{"compound": "CpRu(CO)2Et* → CpRu(CO)2(C2H4)* + H* on Ru(0001) with 5.0 C2H5 per nm² preadsorbed", "system": "1.59 nm² cell", "method": "harmonic transition-state theory on r2SCAN+rVV10//rev-vdW-DF2", "remark": "the same calculation in rev-vdW-DF2 missed its lab check on clean surfaces' barriers; the layer rearranges into a higher form than its reference, and a lower one may exist; the search may have missed a lower arrangement of the layer; any barrier to entering the layer is left out; may be too fast, as any rise to the separated fragments isn't counted", "log10 of the reactive sticking coefficient at 300 °C, neglecting site blocking by the layer": -2.5}
{"compound": "reaction of 1,3-cyclohexadiene (chd*) to cyclo[CH2CHCHCHCHCH]* + H* on CO-covered Mo(110) with 10.7 CO per nm²", "system": "1.12 nm² cell, chd: 1,3-cyclohexadiene", "method": "harmonic transition-state theory on r2SCAN+rVV10//rev-vdW-DF2", "remark": "the same calculation in rev-vdW-DF2 missed its lab check on clean surfaces' barriers; any barrier to entering the layer is left out; may be too fast, as any rise to the separated fragments isn't counted", "log10 of the reactive sticking coefficient at 300 °C, neglecting site blocking by the layer": -0.2}